amorphous-SiO2/mostly crystalline HfO2 interface with an oxide layer of Th and Mo in a 75:25 ratio by r2SCAN meta-GGA (remark: a learned potential made the glass) => Vth change -0.302 V, Δt (thickness added to the stack) 3.483 Å, ΔE per cation vs. crystalline oxide 0.410 eV